r²SCAN+rVV10 predicts that Mg-doped wurtzite ZnO with Mg on 50% of cation sites ((0001) film at +1% biaxial strain, one quasi-random Zn24Mg24O48 cell, uniform polarization reversal through the layered hexagonal structure) has a spontaneous polarization (half the charge switched along c) of 75.7 μC/cm², a mean travel of the anions relative to the cations of 1.100 Å and an effective charge of an anion over its travel of -2.03 e.

PBEsol gives Y-doped wurtzite AlN with Y on 33.3% of cation sites (stress-free, one quasi-random Al32Y16N48 cell, uniform polarization reversal through the layered hexagonal structure) a spontaneous polarization (half the charge switched along c) of 104.2 μC/cm².

r2SCAN predicts that B-doped wurtzite GaN with B on 20.8% of cation sites (stress-free, one quasi-random Ga38B10N48 cell, uniform polarization reversal through the layered hexagonal structure) has a spontaneous polarization (half the charge switched along c) of 142.1 μC/cm².

LDA gives Mg/O co-substituted wurtzite AlN (4.17% of cation sites Mg, 4.17% of anion sites O) (stress-free, one quasi-random Al46Mg2N46O2 cell, uniform polarization reversal through the layered hexagonal structure) a spontaneous polarization (half the charge switched along c) of 132.6 μC/cm².